First-principles data

compound	symmetry	theory	result
rhombohedral gadolinium bismuth oxide GdBiO3	R-3	HSE06, on the structure from r2SCAN	electronic permittivity 4.71
HgCd4Te5	R3m	DFT-r2SCAN	electronic permittivity 8.69
tetragonal calcium molybdenum oxide CaMo2O4	I-4m2	HSE06, on the structure from r2SCAN	electronic permittivity 6.32
monoclinic zinc molybdenum oxide Zn3Mo2O9	P2_1/m	DFT-HSE06	electronic permittivity 3.16; lowest optical vibration at Γ 22 cm⁻¹; highest vibration at Γ, with the longitudinal shift 1042 cm⁻¹
monoclinic hafnium titanium oxide HfTi2O6	C2/m	DFT-r2SCAN	electronic permittivity 5.36; lowest optical vibration at Γ -100 cm⁻¹; highest vibration at Γ, with the longitudinal shift 875 cm⁻¹
monoclinic YScO2(O2)	Cm	DFT-r2SCAN	electronic permittivity 4.20; lowest optical vibration at Γ 166 cm⁻¹; highest vibration at Γ, with the longitudinal shift 908 cm⁻¹; mean frequency of the polar vibrations 317 cm⁻¹
La2MgTiO6	P21/c	DFT-HSE06	electronic permittivity 4.46; lowest optical vibration at Γ 88 cm⁻¹; highest vibration at Γ, with the longitudinal shift 721 cm⁻¹
orthorhombic copper vanadium oxide Cu3VO6	Cmc2_1	HSE06, on the structure from r2SCAN	electronic permittivity 4.81
orthorhombic calcium molybdenum oxide Ca2MoO4	Pbca	DFT-HSE06	electronic permittivity 4.54; lowest optical vibration at Γ 84 cm⁻¹; highest vibration at Γ, with the longitudinal shift 746 cm⁻¹
tetragonal Ba3SiO5 (tribarium silicate)	I4/mcm	DFT-r2SCAN	electronic permittivity 3.55; lowest optical vibration at Γ 43 cm⁻¹; highest vibration at Γ, with the longitudinal shift 953 cm⁻¹
rhombohedral Ba2SrTeO6	R-3	DFT-HSE06	electronic permittivity 3.49; lowest optical vibration at Γ 36 cm⁻¹; highest vibration at Γ, with the longitudinal shift 741 cm⁻¹
Zr3GeO8	I-42m	DFT-r2SCAN	electronic permittivity 4.78; lowest optical vibration at Γ 134 cm⁻¹; highest vibration at Γ, with the longitudinal shift 798 cm⁻¹
rhombohedral lanthanum gallium aluminum oxide La8GaAl7O24	R-3	DFT-HSE06	electronic permittivity 4.18; lowest optical vibration at Γ 38 cm⁻¹; highest vibration at Γ, with the longitudinal shift 770 cm⁻¹
MoAs2O7	P21/c	DFT-r2SCAN	electronic permittivity 3.53
monoclinic BaBeSiO4	Cm	DFT-r2SCAN	electronic permittivity 2.82; lowest optical vibration at Γ 63 cm⁻¹; highest vibration at Γ, with the longitudinal shift 1062 cm⁻¹
Bi12GeO20	I23	DFT-r2SCAN	electronic permittivity 5.67; lowest optical vibration at Γ 45 cm⁻¹; highest vibration at Γ, with the longitudinal shift 709 cm⁻¹
Ca7PbZr8(BO3)16	R-3	PBE0	electronic permittivity 3.20
monoclinic Al4GeO8	C2/m	DFT-HSE06	electronic permittivity 2.97; lowest optical vibration at Γ 174 cm⁻¹; highest vibration at Γ, with the longitudinal shift 952 cm⁻¹
orthorhombic gadolinium aluminum oxide Gd3AlO6	Cmc2_1	HSE06, on the structure from r2SCAN	electronic permittivity 3.68
trigonal magnesium zinc oxide Mg2ZnO3	P-3m1	DFT-r2SCAN	electronic permittivity 3.46; lowest optical vibration at Γ 142 cm⁻¹; highest vibration at Γ, with the longitudinal shift 689 cm⁻¹